We ran mBJ on Be2Zn2STe3 [Pmm2] and found that its hole effective mass (harmonic mean over directions) is 0.397 m₀.
When AuAgCl6 [R-3] (-1.5% biaxial strain in the (0001) plane) is calculated with CHGNet 0.3.0 (machine-learned potential) (remark: without LO-TO splitting), the highest optical phonon frequency at Γ is 203 1/cm.
When Nb3W5 [Cmmm] is calculated with r2SCAN, the density of states within about 0.2 eV of the Fermi energy is 0.441 states/eV per atom.
When GaAl3As3Bi [Pmm2] is calculated with r2SCAN, the mass density is 4.864 g/cm3, the average nearest-neighbor distance ⟨d_NN⟩ is 2.507 angstrom, the length of lattice vector a is 4.130 angstrom, the unit-cell parameter b is 4.132 angstrom, the cell length c is 11.69 angstrom and the average distance from the Bi site to its 4 nearest neighbors is 2.674 angstrom.
We ran GLLB-SC on ScAl3N4 [Amm2] (at 5 GPa) and found that its calculated band-gap energy is 5.40 eV.
We ran PET-OMat-S (machine-learned potential) on NbWRuCu [Pmm2] and found that its wavenumber of the lowest-lying optical phonon at the Brillouin zone centre (negative if imaginary) is 43.45 1/cm.
When WB2 [R-3m] is calculated with r2SCAN, the density of states within about 0.2 eV of the Fermi energy is 0.118 states/eV per atom, the polycrystalline shear modulus in the Voigt-Reuss-Hill approximation is 253.0 GPa, the Young's modulus E in the Hill approximation is 601.7 GPa, the C11 is 572.8 GPa, the C12 is 181.2 GPa and the C13 is 125.1 GPa.
We ran r2SCAN+SOC on D022 VPt3 (uniaxial [110] strain of +1.5%) and found that its density of states within about 0.2 eV of the Fermi energy is 0.801 states/eV per atom, its maximum local spin moment is 1.315 μ_B and its largest absolute orbital contribution to an atom's magnetic moment is 0.060 μ_B. When unstrained VPt3 (phase not stated) is measured, the ordered moment is 1 μB (for V, 1.7 K, atomically ordered).
When IrPdCuGa [F-43m] is calculated with HSEsol+SOC, the atomic volume is 13.1 Å³/atom.
We ran PBEsol+DMFT on Mn4Fe2GeSi [P-4m2] (pressurized to 8 GPa) and found that its highest long-lived on-site d-electron moment in the paramagnetic (PM) phase is 2.534 μ_B and its maximum short-time (τ = 0) d-shell moment is 2.919 μ_B.
When ScPOTeSe2 [P1] is calculated with SevenNet-l3i5 (machine-learned potential), the polycrystalline shear modulus in the Voigt-Reuss-Hill approximation is 6.60 GPa, the Young's modulus E in the Hill approximation is 17.86 GPa, the VRH Poisson's ratio is 0.353, the longitudinal sound velocity v_l (polycrystalline) is 2.777 km/s, the shear sound speed (polycrystalline) is 1.322 km/s and the elastic Debye temperature θ_D is 146.4 K.
When HfZr3Ta2Nb2Ge4 [C2] is calculated with SevenNet-l3i5 (machine-learned potential), the atomic volume is 18.7 Å³/atom.
We ran r2SCAN on TaW [Cmmm] and found that its shear sound speed (polycrystalline) is 2.068 km/s and its elastic Debye temperature θ_D is 270.5 K.
When Sc5Co4Ni [P4/mmm] is calculated with HSE06, the density of states within about 0.2 eV of the Fermi energy is 0.336 states/eV per atom, the spin polarisation in the vicinity of the Fermi level is 14.43 % and the maximum local spin moment is 1.494 μ_B.
When Y3PdZn2 [P-3m1] is calculated with PET-OMAD-S (machine-learned potential), the atomic volume is 21.4 Å³/atom.
When BaRhSbO6 [P312] is calculated with PBEsol, the C44 is 33.02 GPa, the maximum local spin moment is 0.913 μ_B, the VRH Poisson's ratio is 0.328, the longitudinal sound velocity v_l (polycrystalline) is 5.043 km/s, the shear sound speed (polycrystalline) is 2.552 km/s and the elastic Debye temperature θ_D is 343.4 K.